{"formula": "Co_6 cluster on monolayer WS2", "case": "most favorable adsorption geometry found, cluster unreacted with the surface", "xc": "r2SCAN+rVV10", "remark": "this method missed its lab check; rests on an intact structure that is metastable against reacting with the surface", "cluster binding energy per atom vs. separated adatoms on the surface (positive = bound) [eV]": 0.78, "energy required to detach a single atom from the cluster onto the bare surface as an isolated adatom [eV]": 1.49, "energy released per atom on forming the adsorbed cluster from free gas-phase atoms (positive if exothermic) [eV]": 2.93, "fragmentation energy into adsorbed clusters of 4 and 2 atoms [eV]": 1.82, "fragmentation energy into adsorbed clusters of 3 and 3 atoms [eV]": 2.20}
{"formula": "GaN(0001) with an overlayer of Al2O3", "case": "O atom (bonded to 3 Al at 1.74 to 1.87 Å; 3.6 Å from the defect's centre; 2.9 Å into the amorphous Al2O3 from the interface at the Ga face (0001) of GaN) at an O vacancy (charge +2; 2.7 Å into the amorphous Al2O3 from the interface at the Ga face (0001) of GaN) in a stack", "xc": "PBEsol ΔSCF on HSE06 geometries", "remark": "atoms' shifts narrowly missed their lab check; one small model of the interface; the glass has partly ordered; includes a wider rearrangement of the stack; atoms move off their sites", "oxygen 1s binding energy minus its average over the interior of the amorphous Al2O3 lacking the defect [eV]": 0.49, "O 1s initial-state shift with respect to the average binding energy in the interior of the amorphous Al2O3 without the defect [eV]": 0.52, "final-state contribution to the O 1s core-level shift relative to the mean line inside defect-free amorphous Al2O3 [eV]": -0.03}
{"formula": "gas-phase formation of W(SiCl3)Cl4 and HCl from WCl5 and SiHCl3 by silylation", "xc": "ωB97M-V//ωB97X-D3(BJ) (ωB97X-V for some structures)", "Eckart κ(T) for the highest transition state at T = 100 °C": 1.7, "Eckart κ(T) for the highest transition state at T = 200 °C": 1.4, "Eckart κ(T) for the highest transition state at T = 300 °C": 1.2, "Eckart κ(T) for the highest transition state at T = 400 °C": 1.2}
{"formula": "surface decomposition of CH3NCCH2* to CH3NCCH* + H* on the Al termination of RuAl(100)", "xc": "harmonic transition-state theory on r2SCAN+rVV10//rev-vdW-DF2", "remark": "the same calculation in rev-vdW-DF2 missed its lab check on barriers", "log₁₀ of the forward rate constant kf (s⁻¹) at 200 °C": 0.3, "log₁₀ of the forward rate constant kf (s⁻¹) at 300 °C": 2.6, "log₁₀ of the forward rate constant kf (s⁻¹) at 400 °C": 4.2, "log₁₀(k_−1/s⁻¹), reverse step, per site with θ = 1 for each reacting adsorbate, T = 300 °C": 7.3, "log10 of the reaction probability per gas-surface collision at 300 °C": 0.0}
{"formula": "the product complex of the gas-phase ligand exchange GaF3 + AlI3 → GaF2I + AlFI2", "case": "singlet", "xc": "PW6B95-D3(BJ)//ωB97X-D3(BJ)", "remark": "not checked against measurements", "298 K enthalpy referenced to the isolated reactants [kJ mol⁻¹]": -266.0}
{"formula": "gas-phase dissociation SiMe2(NC4H8) → SiMe(NC4H8) + CH3", "case": "ligand: pyrrolidino", "xc": "r2SCAN-D4//ωB97X-D3(BJ)", "remark": "not checked against measurements", "dissociation energy at 0 K [eV]": 2.10}
{"formula": "aqueous cleavage of the Si-O bond of Si(OSi(OH)3)(OH)2-OSi(OH)3 (a cluster model of SiO2) by H3PO4", "case": "3 additional explicit water molecules, 1 M etchant, associative mechanism", "xc": "LC-ωPBE-D3(BJ)/SMD//B3LYP-D4", "remark": "this method missed its lab check; the change with temperature is unreliable", "log₁₀(k_TST/s⁻¹) per bond (80 °C, [etchant] = 1 M)": 1.9, "log₁₀(k_TST/s⁻¹) per bond (160 °C, [etchant] = 1 M)": 1.7}
{"formula": "bare Mo(110)", "case": "surface Mo atom (bonded to 10 Mo, and to N of the adsorbate; 0.1 Å above the adsorbate-free surface's top heavy atom; one of 3 alike) beside the adsorbed product of the step NMe2* → NMe* + CH3* (earlier: NMe2 is adsorbed alone), coverage 0.89 per nm²", "xc": "PBEsol ΔSCF on r2SCAN+rVV10 geometries", "remark": "its lab check passed, but had no case like this; the product may have lower forms", "Mo 3d5/2 binding energy (referenced to the Fermi level, calibrated to one measured line) [eV]": 227.84, "Mo 3d5/2 relative binding energy (substrate line set to zero) [eV]": -0.06}
{"formula": "amorphous In-Ga-Zn oxide (In:Ga:Zn = 1:1:2)", "case": "In atom (neighbours O at 2.09, 2.15, 2.18, 2.25 and 2.28 Å; nearest metal Zn at 2.80 Å; 2.13 Å from the defect) at an O vacancy (charge +1; the missing O was bonded to 1 In, 1 Ga and 2 Zn; nearest metals Ga at 1.9 Å, Zn at 1.9 Å, In at 2.1 Å, Zn at 2.4 Å and In at 3.3 Å)", "xc": "LAK on r2SCAN geometries", "remark": "not checked against measurements; a learned potential made the glass; it may ionize in a larger cell; the isotropic part lacks core polarization; this form is never the stable one in HSE06", "isotropic ¹¹⁵In HFCC [MHz]": 130, "¹¹⁵In HFCC (smallest-magnitude principal component) [MHz]": 109, "¹¹⁵In hyperfine interaction along the principal axis of second-strongest coupling [MHz]": 113, "A_max(¹¹⁵In) (hyperfine principal value of largest magnitude) [MHz]": 168}
{"formula": "the gas-phase dissociative electron attachment e⁻ + ZrCl4(OH2) → ZrCl3(OH2)⁻ + Cl", "xc": "PBE0-D3(BJ)//ωB97X-D3(BJ)", "remark": "not checked against measurements; a ground state's spin is unsure", "0 K thermochemical threshold energy [eV]": 3.81}
{"formula": "non-crystalline Si3N4 with 4.3 surface NH2 and 4.3 surface NH per square nanometer", "case": "reaction Ge2H6 → Ge2H5* + H* (with the H going to the surface's N, opening one of the surface's Si-N bonds), surface cell area 1.16 nm², p = 10 Pa", "xc": "transition-state theory on optB88-vdW//r2SCAN+rVV10", "remark": "r2SCAN+rVV10 missed its lab check on sticking probabilities; its edge-sharing tetrahedra may be unusually reactive; one patch of a glass that a learned potential made; the product can fall back, so it assumes a further step that takes 1 s; the slab has a lower form; with estimated vibrations", "log₁₀ of the net reaction rate per surface site (s⁻¹) at 150 °C, side reactions ignored": -10.1, "log₁₀ of the net reaction rate per surface site (s⁻¹) at 250 °C, side reactions ignored": -10.5, "log₁₀ of the net reaction rate per surface site (s⁻¹) at 350 °C, side reactions ignored": -10.8, "log₁₀ of the net reaction rate per surface site (s⁻¹) at 450 °C, side reactions ignored": -11.0}
{"formula": "gas-phase formation of CH3N(CH3)SiH2SiHCl2 and H2 from SiH3N(CH3)2 and SiH2Cl2 by silylation", "xc": "PBE0-D3(BJ)//ωB97X-D3(BJ)", "remark": "not checked against measurements", "activation enthalpy at 298 K relative to the separated reactants on the singlet surface [kJ mol⁻¹]": 189.9}
{"formula": "HfO2", "sg": "P2_1/c", "case": "monoclinic baddeleyite phase, a < b < c, β = 100°, [010] tension, all other stress components relaxed", "xc": "r²SCAN", "lateral strain ε_lat normal to the plane containing the load axis and [100] at 10.9% longitudinal tensile strain [%]": -2.5, "lateral strain ε_lat normal to the plane containing the load axis and [100] at 11.2% longitudinal tensile strain [%]": -2.4, "lateral strain ε_lat normal to the plane containing the load axis and [100] at 11.6% longitudinal tensile strain [%]": -2.2}
{"formula": "reaction Ti(cyclo[CCHCHCHCHCH])* → Ti* + cyclo[CCHCHCHCHCH]* on Al-terminated γ-TiAl(110)", "xc": "RPBE//rev-vdW-DF2", "remark": "this method puts whole depositions too far uphill", "ΔE of reaction with adsorbates at infinite separation [eV]": 1.46}
{"formula": "the intermediate in the aqueous cleavage of the Si-H bond of Si(SiH3)3-H (a cluster model of silicon) by HF2⁻ with NH4⁺", "case": "3 further explicit waters, etchant at 1 mol/L, its parts already together, associative path; at this point: adduct", "xc": "ωB97M-V/SMD//B3LYP-D4", "WBI(Si–H_leaving)": 0.90, "IAO partial charge of the central Si [e]": 0.33, "net atomic charge of the leaving H from IAO population analysis [e]": -0.15, "Wiberg bond index of the newly formed Si–F bond": 0.25}
{"formula": "phenol adsorbed on bare C54-TiSi2(001)", "case": "coverage 0.64 per nm², intact", "xc": "optB88-vdW", "remark": "not checked against measurements; the thin slab distorts; the surface is metastable, as it has a lower form", "E_slab+ads − E_slab − E_ads,free [eV]": -1.32}
{"formula": "(10-14) MnCl2 surface", "case": "reaction Mn(NH3)* + 2 Cl* → Mn vacancy + MnCl2(NH3)(g) at a top Mn atom (originally bonded to 5 Cl), in-plane supercell area: 1.58 nm2", "xc": "HSE06-D3(BJ)//r2SCAN+rVV10", "remark": "not checked against measurements", "desorption energy of the volatile etch product [eV]": 2.99}
{"formula": "a single Ir adatom on Co(0001) under 3% of biaxial tension", "xc": "RPBE", "remark": "the same calculation in r2SCAN+rVV10 missed its lab check on metal adatoms", "E_ads (vs. isolated atom, negative = bound) [eV]": -5.106}
{"formula": "clean (111) surface of copper", "case": "reaction C4H9S* + H2O → BuSH + OH* at a full inhibitor layer of butanethiol (bound by BuSH → C4H9S* + ½ H2; 6.1 per nm²), surface cell area 1.48 nm², p = 10 Pa", "xc": "transition-state theory on rev-vdW-DF2//r2SCAN+rVV10", "remark": "r2SCAN+rVV10 missed its lab check on layers' densities and losses; a higher saddle may lie on the way", "log10 of the backward rate constant (s⁻¹) at 250 °C": 12.8, "lg of the reactive collision probability at the surface at 250 °C": -13.1}
{"formula": "SiMe4 adsorbed on bare Si0.5Ge0.5(100), with buckled dimers (p(2×2))", "case": "non-dissociative adsorption, θ = 0.82 nm⁻²", "xc": "r2SCAN+rVV10", "remark": "one random arrangement of the alloy", "slab deformation energy [eV]": 0.01, "deformation energy of the adsorbate [eV]": 0.02, "adsorbate-surface interaction energy E_int at the adsorbed geometry [eV]": -0.51, "nonlocal correlation contribution to the adsorption energy (dispersion) [eV]": -0.30}
{"formula": "α-cristobalite SiO2(101) surface with a coverage of 4.9 F/nm²", "case": "etch step (*O)SiF3 + CHF3(g) → *OCHF2 + SiF4(g) (CHF3 breaking the last Si-O back bond; once the site has reacted with 2 HF), lateral cell size: 1.63 nm²", "xc": "HSE06-D3(BJ)//r2SCAN+rVV10 with a ωB97M-V cluster correction", "remark": "r2SCAN+rVV10 missed its lab check on barriers", "E(TS) − E(adsorbed reactants) [eV]": 2.69, "transition-state energy minus the sum of the isolated reactant energies [eV]": 2.53, "reverse barrier from the adsorbed products [eV]": 2.73, "overall activation barrier including desorption (largest uphill energy difference from any state to a later one) [eV]": 2.69}
{"formula": "one Cu atom adsorbed on two Rh monolayers grown pseudomorphically on Ru(0001)", "xc": "transition-state theory on r2SCAN+rVV10 with PBEsol's prefactor", "remark": "not checked against measurements; the slab's magnetism may be an artefact; the added element's arrangement is assumed", "rate constant k_hop(25 °C) per path, easiest direction [s⁻¹]": 2.1e+10, "rate constant k_hop(100 °C) per path, easiest direction [s⁻¹]": 5.2e+10}
{"formula": "amorphous indium-gallium oxide (1:1 In:Ga)", "case": "O atom (bonded to 1 In and 3 Ga; 2.91 Å from the defect) at interstitial H (charge -1; as a hydroxyl; nearest metals Ga at 2.6 Å, In at 2.6 Å, In at 2.6 Å, In at 2.7 Å and In at 3.2 Å)", "xc": "LAK on r2SCAN geometries", "remark": "such values missed their lab check; a learned potential made the glass; it may ionize in a larger cell; metals trap two of the electrons, and in HSE06 such forms are almost never as stable as charge +1", "¹⁷O quadrupole coupling constant (C_Q) [MHz]": 2.52}
{"formula": "amorphous indium-zinc oxide (1:2 In:Zn)", "case": "In atom (neighbours O at 2.05, 2.12, 2.14, 2.27 and 2.49 Å; nearest metal In at 3.16 Å; 4.11 Å from the defect) at interstitial H (charge 0; as H on metal; nearest metals Zn at 1.7 Å, Zn at 1.8 Å, In at 2.3 Å, In at 2.7 Å and Zn at 3.5 Å)", "xc": "r²SCAN", "remark": "a learned potential made the glass; this method's Ga and In couplings were 30 to 70% too small in two measured radicals; the isotropic part lacks core polarization; this form is never the stable one in HSE06", "isotropic ¹¹⁵In HFCC [MHz]": 47.1, "¹¹⁵In HFCC (smallest-magnitude principal component) [MHz]": 44.5, "¹¹⁵In hyperfine interaction along the principal axis of second-strongest coupling [MHz]": 45.0, "A_max(¹¹⁵In) (hyperfine principal value of largest magnitude) [MHz]": 51.8}